With r²SCAN+rVV10, we obtain for the reaction O-TaCl3(OH)* + H2O → O-TaCl2(OH)2* + HCl (co-reactant's ligand exchange; following O-H* + TaCl5 → O-TaCl4* + HCl and then O-TaCl4* + H2O → O-TaCl3(OH)* + HCl; the grafted Ta is bonded to one O and one OH of the surface) on α-cristobalite SiO2(101) with 4.9 single silanols per nm² (1.63 nm² cell) a highest occupied level of the slab (before the step, relative to vacuum) of -8.04 eV, a lowest unoccupied level of the slab (before the step, relative to vacuum) of -4.02 eV, a highest occupied level of the slab (after the step, with any gaseous product gone, relative to vacuum) of -7.90 eV and a lowest unoccupied level of the slab (after the step, with any gaseous product gone, relative to vacuum) of -3.60 eV.